DFT results

| formula | symmetry | system | theory | remark | result | experiment |
|---|---|---|---|---|---|---|
| orthorhombic TaLuN2O | Pmc2_1, No. 26 | - | GGA-PBEsol | - | lowest optical phonon at the zone centre (negative if imaginary) 73.24 cm⁻¹; mean electronic relative permittivity 8.783; long-wavelength refractive index (mean over directions) 2.963 | - |
| orthorhombic Al6Ir2CoNb3 | Cmmm, No. 65 | - | HSE | - | volume 15 Å³/atom | - |
| Sr2AuO2Br | R-3m | - | r2SCAN+D4 | - | calculated band gap 2.9 eV | - |
| rhombohedral TiHfMg2O6 | R3, No. 146 | - | GGA-PBEsol | - | formation energy -3.1 eV/atom | - |
| rhombohedral ZrLa2CaO6 | R3, No. 146 | - | GGA-PBEsol | - | calculated band gap 4.4 eV | - |
| MgScTa | P3m1 | - | GGA-PBEsol | - | density of states within about 0.2 eV of the Fermi level 0.638 states/eV per atom; mean Fermi velocity 2.877 10⁵ m/s; shear modulus (Hill average) 38.77 GPa; Young's modulus (Hill average) 100.6 GPa; elastic constant C11 155.6 GPa; elastic constant C12 66.43 GPa | - |
| hexagonal Zn3CuAgLa | P-6m2, No. 187 | - | r²SCAN | - | resistivity times mean free path, ρλ (along c) 11.96 10⁻¹⁶ Ω m² | - |
| monoclinic B3PAsSb | Cm, No. 8 | - | CAM-B3LYP | - | calculated band gap 4.3 eV | - |
| orthorhombic NiPtIrHf | Pmmm, No. 47 | using the TiIrPtNi cell parameters | GGA-PBEsol | - | density of states within about 0.2 eV of the Fermi level 0.731 states/eV per atom; mean Fermi velocity 3.131 10⁵ m/s; largest spin moment on one atom 0.000 μB | - |
| rhombohedral Mo4Nb | R-3m, No. 166 | - | r2SCAN-L | - | calculated band gap 0.0 eV | - |
| rhombohedral Al3GaAsSb3 | R3m, No. 160 | under uniaxial strain of -3% in the [1-100] direction | PET-OMat-S+D3(BJ) (machine-learned potential) | - | volume 27 Å³/atom | - |
| MgZr2Au3 | P4/mmm | - | DFT-LDA | - | density of states within about 0.2 eV of the Fermi level 0.684 states/eV per atom | - |
| LaSF | P4/nmm | - | PBEsol+D3(BJ) | - | calculated smallest direct gap 1.215 eV | optical gap = 3.0 eV (tetragonal, PbFCl type, diffuse reflectance) |
| trigonal Ga2Cu2ScMg | P-3m1, No. 164 | - | HSE | - | calculated band gap 0.0 eV | - |
| monoclinic CdSr5O6 | C2/m, No. 12 | - | PBEsol0 | - | calculated band gap 4.7 eV | - |
| orthorhombic Ba2Se2S | Cmc2_1, No. 36 | - | r²SCAN | - | highest zone-centre vibration of the computed cell 313.8 cm⁻¹; energy of mixing from Ba2Se3 and Ba2S3 in the Cmc21 structure -20.07 meV/atom | - |
| cubic MnMoV2 | F-43m, No. 216 | - | HSE | - | lowest optical phonon at the zone centre (negative if imaginary) 247.9 cm⁻¹ | - |
| trigonal Zn2BeMgO4 | P3m1, No. 156 | - | MS1 | - | hole mass (harmonic mean over directions) 1.099 m_e | - |
| cubic NbGaBa2O6 | Fm-3m, No. 225 | +3% biaxial (111) strain at constant perpendicular cell length | r²SCAN | - | static dielectric constant 105 | - |
| NaHg2GaS4 | I-42m | - | r²SCAN | - | calculated smallest direct gap 1.130 eV | - |
| monoclinic In2CsFrS4 | C2, No. 5 | - | r2SCAN+D3(BJ) | - | hole mass (harmonic mean over directions) 1.393 m_e; highest zone-centre vibration of the computed cell 346.1 cm⁻¹ | - |
| rhombohedral Cu2NiSr | R3m, No. 160 | - | HSE | without LO-TO splitting | highest zone-center phonon frequency 236 cm-1 | - |
| Zn3SeTe2 | P63mc | - | PET-MAD-S 1.6 (machine-learned potential) | - | formation energy -0.7 eV/atom | - |
| NaLuRuH6 | F-43m | +2.25% shear strain between [110] and [001] | HSE | - | calculated smallest direct gap 4.082 eV | - |
| Ti2Cr | Cmcm | - | GGA-PBEsol | without LO-TO splitting | highest zone-center phonon frequency 272 cm-1 | - |
| tetragonal Fe2CeP2 | I4/mmm, No. 139 | - | GGA-PBEsol | doubtful | lattice constant a 3.779 Å; lattice constant c 9.929 Å; mean distance to the nearest neighbour 2.348 Å; mean distance from Fe to its 4 nearest neighbours 2.182 Å | - |
| hexagonal SrRa2Br6 | P-62m, No. 189 | - | LAK | - | hole mass (harmonic mean over directions) 0.989 m_e | - |
| monoclinic SnPb2Se3 | P2_1/m, No. 11 | - | GGA-PBEsol | - | mean distance from the Se site to its 6 nearest neighbours 3.026 Å | - |
| rhombohedral B5Bi2As2Sb | R3m, No. 160 | (0001) plane strained biaxially by -1% | GGA-PBEsol | - | volume 17 Å³/atom | - |
| monoclinic HgZn2CdSeTe3 | Cm, No. 8 | - | PET-OMAD-S (machine-learned potential) | - | shear modulus (Hill average) 17.21 GPa; Young's modulus (Hill average) 45.96 GPa; highest zone-centre vibration of the computed cell 187.1 cm⁻¹; energy of mixing from CdHg3SeTe3 and CdZn3SeTe3 in the R3m structure 3.631 meV/atom; Poisson's ratio (Hill average) 0.335; longitudinal speed of sound in a polycrystal 3.305 km/s | - |
| hexagonal Al3NiZnIrZr3 | P-6, No. 174 | - | TPSS | - | calculated band gap 0.0 eV | - |
| tetragonal SnGaCuTe4 | I-4, No. 82 | - | DFT-LDA | - | lowest optical phonon at the zone centre (negative if imaginary) 52.97 cm⁻¹ | - |